orthorhombic HfSnO4 (hafnium tin oxide) (Cmmm) by r2SCAN, under hydrostatic pressure => B (hydrostatic compression) 214 GPa
triclinic Ag8Hg7CrSb8Se16 (P1) by r2SCAN+rVV10, under hydrostatic pressure => B (hydrostatic compression) 19 GPa